{"formula": "Ra2Cu2PaSe5", "sg": "C2/m", "xc": "hybrid DFT (HSE06)", "theoretical band gap Eg [eV]": 1.35}